First-principles data

## BaMnP (barium manganese phosphide) (space group P4/nmm), (1 0 0) face, 3.8 Å film
PBEsol results
E_surf: 1.07 J m⁻²